Computed values

When Zn replacing In next to Sn replacing In in bixbyite In2O3 in #206 (charge +1, spin 1/2, on the In site with 6 O at a mean 2.19 Å and the In site with 6 O at a mean 2.19 Å, about C1 symmetry, nucleus: In with 6 O at 2.12 to 2.29 Å, 4.79 Å from the atom with the most spin) is calculated with hybrid DFT (HSE06) (remark: a lower, rearranged state exists), the quadrupole coupling eQVzz/h of ¹¹⁵In is -108 MHz, the field-gradient asymmetry η is 0.72, the net spin on the atom (in its Voronoi cell) is 0.000 electrons, the net s spin on the atom (in its PAW sphere) is -0.002 electrons and the net d spin on the atom (in its PAW sphere) is 0.002 electrons.